PtInF6 (C2/m) / r²SCAN (remark: doubtful: it includes the strain energy of another functional's geometry) / formation energy -1.93 eV/atom
ordered CdPbAs0.5PSb0.5 (C2, No. 5) / SG4 / formation energy 0.18 eV/atom
YPtAs (P63mc) / TPSS / formation energy -1.22 eV/atom
Ga2In5P3As4 (R3m, No. 160) / r²SCAN / formation energy -0.36 eV/atom
Zn2NbTi (P4/mmm, No. 123) / GGA-PBEsol / formation energy -0.18 eV/atom
TiZrHfTeS5 (P1, No. 1) / rVV10 / formation energy -1.45 eV/atom
Sn2TeS2 (C2/m) / DFT-LDA / formation energy -0.37 eV/atom
RhCoLa2Si6 (Amm2, No. 38) / HSE / formation energy -0.78 eV/atom
ordered Cd0.8Zn0.2Te (I-4m2, No. 119) / AM05 / formation energy -0.33 eV/atom
MgGeZn2O4 (Pmm2, No. 25) / r²SCAN+rVV10 / formation energy -1.74 eV/atom
CuAgCl6 (P312, No. 149) / HSE / formation energy -0.02 eV/atom
InHg2AgTe3Se (Cm, No. 8) / r²SCAN / formation energy -0.31 eV/atom
Nb5Ti (P-6m2, No. 187) / GGA-PBEsol / formation energy 0.18 eV/atom
Ti2Ge (P-62m, No. 189) / LAK (remark: doubtful: it includes the strain energy of another functional's geometry) / formation energy -0.60 eV/atom
ordered WNi3Mg1.5Zn0.5 (I4mm, No. 107) / MACE-MPA-0 (machine-learned potential) / formation energy -0.09 eV/atom
RhWZr2 (P4/mmm, No. 123) / PET-OMat-S (machine-learned potential) / formation energy -0.37 eV/atom
SnIrRhHf (F-43m, No. 216) / GGA-PBEsol / formation energy -0.66 eV/atom
TiNb2Si2C5 (P3m1) / AM05 / formation energy 0.01 eV/atom
ordered Cs0.5K0.5HI2 (I422, No. 97) / GGA-PBEsol / formation energy -0.94 eV/atom
ZrRb2ClBr5 (I4mm, No. 107) / r²SCAN+rVV10+SOC / formation energy -2.12 eV/atom
PtRh (Pm-3m, No. 221) / MS-PBEl / formation energy 0.22 eV/atom
SnInNi2 (P6_3/mmc, No. 194) / HSE / formation energy -0.22 eV/atom
IrPS (P2_13, No. 198) / r²SCAN-L / formation energy -0.80 eV/atom
LiSrSb (P4/nmm) / SCAN (remark: doubtful: it includes the strain energy of another functional's geometry) / formation energy -1.05 eV/atom
Li2PdBa (R-3m, No. 166) / r²SCAN / formation energy -0.20 eV/atom
ordered InP0.2As0.6Sb0.2 (Imm2, No. 44) / vdW-DF (remark: doubtful: it includes the strain energy of another functional's geometry) / formation energy -0.17 eV/atom
ordered In0.5Ga0.5S0.25Te0.75 (Pm, No. 6) / PET-MAD-S 1.6+D3(BJ) (machine-learned potential) / formation energy -0.49 eV/atom
KAuI2 (C2/m) / r²SCAN / formation energy -0.97 eV/atom
Al3PdIr2 (P4/mmm, No. 123) / PET-OMat-S (machine-learned potential) / formation energy -0.91 eV/atom
GaTiO (P4/nmm) / OFR2 / formation energy -1.23 eV/atom
SiIn (Amm2, No. 38) / HSE (remark: doubtful: it relaxed to a cell whose proportions differ from the given one's by over 8%) / formation energy 0.38 eV/atom
Al3Ir2Mg (P4/mmm, No. 123) / SCAN (remark: doubtful: it includes the strain energy of another functional's geometry) / formation energy -0.78 eV/atom